Calculated properties

Within OFR2, barium yttrium zirconium oxide (Ba₂YZrO₆) (C2/m) (biaxially strained by +0.75% in the (010) plane) is found to have a near-Fermi-level density of states (DOS, window half-width ≈ 0.2 eV) of 1.020 states/eV per atom. MoSiC2 (P-4m2) (at 2.5 GPa) was studied in DFT (r2SCAN), where its near-Fermi-level density of states (DOS, window half-width ≈ 0.2 eV) equals 0.688 states/eV per atom and its ⟨vF⟩ equals 3.815 10⁵ m/s. cobalt nickel indium antimonide (CoNiInSb) (Pmma) (biaxially strained by -1.5% in the (100) plane) was studied in DFT (LDA), where its near-Fermi-level density of states (DOS, window half-width ≈ 0.2 eV) equals 0.765 states/eV per atom, its largest single-site spin moment (m_max) equals 0.000 μB and its DOS spin polarization near EF equals -34.41 %. Within TASK, Pd₂Pt₆Zr intermetallic (Imm2) is found to have a near-Fermi-level density of states (DOS, window half-width ≈ 0.2 eV) of 0.818 states/eV per atom. TiMnFe4 (F-43m) (+1.12% shear strain between [001] and [110]) was studied in DFT (r2SCAN) (remark: doubtful), where its near-Fermi-level density of states (DOS, window half-width ≈ 0.2 eV) equals 0.426 states/eV per atom, its DOS spin polarization near EF equals 38.86 % and its largest single-site spin moment (m_max) equals 3.599 μB. cobalt platinum germanide (Co₄PtGe₄) (I4/mmm) was studied in DFT (PBEsol), where its near-Fermi-level density of states (DOS, window half-width ≈ 0.2 eV) equals 0.858 states/eV per atom, its DOS spin polarization near EF equals 9.96 % and its largest single-site spin moment (m_max) equals 0.222 μB. Within hybrid DFT (HSE06), TiMo₂Ni intermetallic (R3̄m) is found to have a near-Fermi-level density of states (DOS, window half-width ≈ 0.2 eV) of 0.853 states/eV per atom and a ⟨vF⟩ of 3.400 10⁵ m/s. Within OFR2, VCu₃ intermetallic (P6₃/mmc) (remark: not the ground state) is found to have a near-Fermi-level density of states (DOS, window half-width ≈ 0.2 eV) of 0.890 states/eV per atom, a DOS spin polarization near EF of 26.49 % and a largest single-site spin moment (m_max) of 1.718 μB. Hf2NbGa (Cmcm) was studied in DFT (PBEsol), where its near-Fermi-level density of states (DOS, window half-width ≈ 0.2 eV) equals 0.807 states/eV per atom, its Hill shear modulus equals 52.96 GPa, its VRH-averaged elastic modulus E equals 140.3 GPa, its Poisson's ratio (Hill) equals 0.325, its longitudinal sound velocity vl (polycrystalline) equals 4.176 km/s and its polycrystalline shear wave velocity equals 2.127 km/s. Within hybrid DFT (HSE06), PbSiGe2 (Amm2) is found to have a near-Fermi-level density of states (DOS, window half-width ≈ 0.2 eV) of 0.037 states/eV per atom. RuMo2Si2 (C2/m) was studied in DFT (PBEsol), where its near-Fermi-level density of states (DOS, window half-width ≈ 0.2 eV) equals 0.709 states/eV per atom. ScZr2As (Cmcm) was studied in hybrid DFT (HSE06), where its near-Fermi-level density of states (DOS, window half-width ≈ 0.2 eV) equals 0.623 states/eV per atom. Within hybrid DFT (HSE06), MoIr₃ intermetallic (P6₃/mmc) is found to have a near-Fermi-level density of states (DOS, window half-width ≈ 0.2 eV) of 0.472 states/eV per atom. Within optB88-vdW, In2Sb2Se3Te3 (P2/m) is found to have a near-Fermi-level density of states (DOS, window half-width ≈ 0.2 eV) of 0.304 states/eV per atom. Within DFT (r2SCAN), NbIrGa₅ intermetallic (P4/mmm) is found to have a near-Fermi-level density of states (DOS, window half-width ≈ 0.2 eV) of 0.449 states/eV per atom. Within WC, Pd₂AgCu₂In intermetallic (P6̄m2) (under 8 GPa pressure) is found to have a near-Fermi-level density of states (DOS, window half-width ≈ 0.2 eV) of 0.353 states/eV per atom. Pt2Si3 (P63/mmc) (+3% biaxial strain in the (10-10) plane) was studied in PBEsol+SOC, where its near-Fermi-level density of states (DOS, window half-width ≈ 0.2 eV) equals 0.322 states/eV per atom. Within mBEEF, tungsten iron boride (W₂FeB₂) (P4/mbm) (under uniaxial strain of +0.5% in the [001] direction) is found to have a near-Fermi-level density of states (DOS, window half-width ≈ 0.2 eV) of 0.403 states/eV per atom, a DOS spin polarization near EF of -17.76 % and a largest single-site spin moment (m_max) of 1.865 μB. Within DFT (LDA), indium tin telluride (InSnTe₂) (P4/mmm) is found to have a near-Fermi-level density of states (DOS, window half-width ≈ 0.2 eV) of 0.441 states/eV per atom and a ⟨vF⟩ of 5.730 10⁵ m/s. TiWIrCu intermetallic (Pm) (cell parameters taken from TiWNiCu) was studied in DFT (PBEsol), where its near-Fermi-level density of states (DOS, window half-width ≈ 0.2 eV) equals 0.642 states/eV per atom. Within MS-B86bl, ZrVS4 (P-3m1) is found to have a near-Fermi-level density of states (DOS, window half-width ≈ 0.2 eV) of 0.337 states/eV per atom, a DOS spin polarization near EF of 91.34 % and a largest single-site spin moment (m_max) of 1.327 μB. Within DFT (PBEsol), PtAgNi2Al4 (Amm2) (on the lattice of PtCoNi2Al4) is found to have a near-Fermi-level density of states (DOS, window half-width ≈ 0.2 eV) of 0.289 states/eV per atom. Within BEEF-vdW, barium bismuth arsenide (Ba₃BiAs₄) (Immm) (under uniaxial strain of +1.5% in the [001] direction) (remark: doubtful) is found to have a near-Fermi-level density of states (DOS, window half-width ≈ 0.2 eV) of 0.348 states/eV per atom. ordered Ti₀.₈Zr₀.₂Fe (P4/mmm) was studied in hybrid DFT (HSE06), where its near-Fermi-level density of states (DOS, window half-width ≈ 0.2 eV) equals 0.144 states/eV per atom.